| formula | space group | theory | result |
|---|---|---|---|
| CaSn$_2$O$_{10}$P$_2$ | Fddd | r2SCAN | electron m* (∥ b) 0.43 m_e; a-axis electron effective mass 0.45 m_e; electron effective mass along [001] 0.49 m_e |
| SnUNa$_2$Te$_4$ | P2/m | r2SCAN+rVV10 | electron m* (∥ b) 2.4 m_e; electron effective mass along [001] 3.5 m_e |
| TcThRbN$_4$ | P2$_1$/m | r2SCAN | conduction-band effective mass at 13° from [10−1] 1.2 m_e; electron m* (∥ b) 1.5 m_e; [101]-direction electron mass 3.5 m_e |
| InPtLiO$_4$ | Imma | r2SCAN | electron effective mass along [001] 0.54 m_e; electron m* (∥ b) 0.67 m_e; a-axis electron effective mass 0.82 m_e |
| C6H5Cl2N | P21/c | r2SCAN+rVV10 | electron m* (∥ b) 2.4 m_e; effective mass of electrons at an angle of 11° to the normal of the ab plane 9.2 m_e |
| Tl$_2$Hg$_3$S$_2$ | Cmmm | r2SCAN+rVV10 | electron effective mass along [001] 0.21 m_e; a-axis electron effective mass 0.40 m_e; electron m* (∥ b) 2.1 m_e |
| K$_2$B$_2$S$_7$ | C2/c | r2SCAN | effective mass of conduction electrons along a direction inclined 13° to the reciprocal lattice vector a* 0.37 m_e; electron effective mass in a direction tilted 13 degrees from the c axis 4.4 m_e; electron m* (∥ b) 12 m_e |
| Cs2ZnBr4 | P21/m | r2SCAN+rVV10 | effective mass of conduction electrons along a direction inclined 24° to the reciprocal lattice vector a* 0.44 m_e; electron effective mass perpendicular to that direction 0.38 m_e |
| VAlGd$_3$S$_7$ | P6$_3$ | r2SCAN | electron mass m* in the basal (ab) plane 37 m_e; electron effective mass along [001] 3.6 m_e |
| AlRb$_2$CsF$_6$ | R-3m | r2SCAN | electron mass m* in the basal (ab) plane 0.60 m_e; electron effective mass along [001] 0.77 m_e |
| CsLi6TaO6 | R-3m | r2SCAN | electron mass m* in the basal (ab) plane 2.1 m_e; electron effective mass along [001] 2.3 m_e |
| RbSrYCl6 | P-31c | r2SCAN+rVV10 | electron mass m* in the basal (ab) plane 4.8 m_e; electron effective mass along [001] 22 m_e |
| NiAsO$_4$·H$_2$O | C2/c | r2SCAN+U | electron m* at 14° relative to the a axis 2.3 m_e; electron m* (∥ b) 3.4 m_e; effective mass of electrons at an angle of 14° to the normal of the ab plane 9.3 m_e |
| MoScCa$_2$O$_6$ | P2$_1$/c | r2SCAN+U | electron m* (∥ b) 0.70 m_e; a-axis electron effective mass 0.86 m_e; electron effective mass perpendicular to the ab plane 7.9 m_e |
| Ti$_3$Pb$_2$O$_8$ | C2/m | r2SCAN+rVV10 | electron m* (∥ b) 1.1 m_e; electron m* at 27° relative to the a axis 1.7 m_e; effective mass of electrons at an angle of 27° to the normal of the ab plane 4.2 m_e |
| MnPdAsO6 | C2/c | r2SCAN+U | effective mass of conduction electrons along a direction inclined 22° to the reciprocal lattice vector a* 0.79 m_e; conduction-band effective mass at 7° from [10−1] 1.2 m_e; electron m* (∥ b) 8.9 m_e |
| CsRbTiSe2S | C2/m | r2SCAN+rVV10 | electron m* (∥ b) 1.4 m_e; effective mass of electrons at an angle of 6° to the normal of the ab plane 30 m_e |
| Y$_2$PmTl$_3$S$_6$ | C2/m | r2SCAN+rVV10 | a-axis electron effective mass 0.83 m_e; electron m* (∥ b) 0.86 m_e; electron effective mass perpendicular to the ab plane 1.9 m_e |
| Sn$_2$O(C$_4$O$_4$)·H$_2$O | C2/m | r2SCAN+rVV10 | effective mass of electrons at an angle of 4° to the normal of the ab plane 3.2 m_e; electron m* (∥ b) 3.3 m_e; electron m* at 4° relative to the a axis 6.9 m_e |
| Sn$_2$PbSrBr$_8$ | P2/m | r2SCAN+rVV10 | electron m* (∥ b) 0.31 m_e; electron effective mass in a direction tilted 3 degrees from the c axis 0.91 m_e; effective mass of conduction electrons along a direction inclined 3° to the reciprocal lattice vector a* 3.8 m_e |
| VC$_{10}$N$_2$H$_8$F$_3$ | I222 | r2SCAN+rVV10 | a-axis electron effective mass 4.8 m_e; electron effective mass along [001] 32 m_e |
| C$_{19}$H$_{12}$ClF$_3$O$_3$ | P-1 | r2SCAN+rVV10 | electron m* at 5° relative to the a axis 6.5 m_e; electron effective mass at 23° from the normal to the ac plane 44 m_e |
| double perovskite FeSr$_2$SbO$_6$ | P2$_1$/c | r2SCAN+U | effective mass of electrons at an angle of 7° to the normal of the ab plane 2.0 m_e; electron m* (∥ b) 2.9 m_e; electron m* at 7° relative to the a axis 3.0 m_e |
| MgCdS2 | P1 | r2SCAN | conduction-band effective mass at 24° from [10−1] 0.22 m_e; conduction-band effective mass at 13° from [1−11] 0.23 m_e; conduction-band effective mass at 9° from [111] 0.25 m_e |
| Cs3Pr2YSe6 | C2/m | r2SCAN+rVV10 | electron m* (∥ b) 0.46 m_e; a-axis electron effective mass 0.46 m_e; electron effective mass perpendicular to the ab plane 0.61 m_e |
| RuHfI$_6$ | P-31m | r2SCAN+rVV10 | electron mass m* in the basal (ab) plane 2.0 m_e; electron effective mass along [001] 0.83 m_e |
| RuAlSr$_2$O$_6$ | R-3m | r2SCAN | electron mass m* in the basal (ab) plane 1.7 m_e; electron effective mass along [001] 20 m_e |
| MnSrBaSe$_3$ | Cmcm | r2SCAN+rVV10 | a-axis electron effective mass 0.42 m_e; electron m* (∥ b) 0.68 m_e; electron effective mass along [001] 0.80 m_e |
| C$_{12}$H$_{12}$HoNaO$_{12}$ | C222$_1$ | r2SCAN+rVV10 | electron effective mass along [001] 1.9 m_e; a-axis electron effective mass 3.1 m_e |
| Ti$_4$Y$_3$CaO$_{12}$ | P1 | r2SCAN+U | electron effective mass at 19° from the b axis 1.8 m_e; effective mass of conduction electrons along a direction inclined 26° to the reciprocal lattice vector a* 4.3 m_e; effective mass of electrons at an angle of 19° to the normal of the ab plane 5.1 m_e |
| Li2Ge4O9 | Pca21 | r2SCAN | electron effective mass along [001] 0.41 m_e; a-axis electron effective mass 0.44 m_e; electron m* (∥ b) 0.45 m_e |
| SnMgGe$_2$Cl$_8$ | P-1 | r2SCAN+rVV10 | conduction-band effective mass at 18° from [111] 0.55 m_e; conduction-band effective mass at 14° from [1−10] 2.0 m_e; conduction-band effective mass at 16° from [01−1] 4.0 m_e |